DFT results

formula; space group; theory; result
Sc4Se3S; Cmmm, orthorhombic; r²SCAN; "density 4.72 g/cm3; energy relative to the most stable decomposition products 36 meV per atom; atomization energy per atom 5.21 eV/atom; N(E_F) 0.50 per eV per atom"
CuMgSe3; C2/c, monoclinic; r²SCAN; "density 4.71 g/cm3; energy relative to the most stable decomposition products 245 meV per atom; atomization energy per atom 3.07 eV/atom; N(E_F) 0.17 per eV per atom"
CaLaMgTaO6; Pc, monoclinic; r²SCAN; "density 6.47 g/cm3; energy relative to the most stable decomposition products -23 meV per atom; atomization energy per atom 6.67 eV/atom"
Y4PtAg3; Im-3m, cubic; r²SCAN; "density 7.91 g/cm3; energy relative to the most stable decomposition products 27 meV per atom; atomization energy per atom 4.41 eV/atom; N(E_F) 0.58 per eV per atom"